Within r2SCAN with half a core hole, an O atom (neighbours Ga at 1.85 Å (which has 4 O), Ga at 1.95 Å (5 O), Ga at 2.14 Å (6 O), In at 2.17 Å (6 O)) in amorphous-phase InGaZnO4 (defect-free, quenched sample 5, 1 eV broadening, energy scale calibrated to ZnO's measured peak) (remark: such values missed their lab check; a learned potential made the glass) is found to have a X-ray absorption onset E_onset at the O K edge (0.25 Mb criterion) of 532.95 eV, a center of mass of the O K-edge XAS spectrum between 528 and 548 eV of 539.43 eV, a position of the 1st of 3 absorption peaks at the O K edge of 534.7 eV, an absorption peak position E_peak at the O K edge (peak 2 of 3) of 536.5 eV and an O K-edge absorption peak energy (3rd of 3 peaks) of 540.0 eV.